DFT results

Crystal, Space group, Functional, Mean hole mass [mₑ]
RbI2, P-1, "r2SCAN, averaged at 300 K", 2.23
CaMnZnP2, P3m1, "r2SCAN, averaged at 300 K", 0.47